Simulation summary

formula, symmetry, functional, remark, formation energy referenced to the I4/mmm phases of Au4InSnSb2 and Au4InPbSb2 [meV atom⁻¹]
PbSnIn2Au8Sb4, No. 65, r2SCAN+SOC, doubtful: it includes the strain energy of another functional's geometry, -2.324